La2IrO5 (I4/m, No. 87) by DFT (r2SCAN) => average QTAIM atomic volume of La 18.2 Å^3, average QTAIM atomic volume of Ir 14.4 Å^3, average QTAIM atomic volume of O 13.9 Å^3
Rb2CrSnCl6 (C2/m, No. 12) by r2SCAN+U+rVV10 => effective hole mass along a direction tilted 25° from the normal to the a–b plane 0.88 m_e, b-axis hole effective mass 2.4 m_e, hole eff. mass (5° from [10−1]) 7.1 m_e